Computed values

With r2SCAN, we obtain for tetragonal GeFCl (P4/nmm, No. 129) a mass per unit volume of 4.086 g/cm^3, a mean nearest-neighbour distance of 2.498 Å, a cell parameter a of 3.700 Å and an average Ge-site bond length (4 nearest neighbors) of 2.326 Å.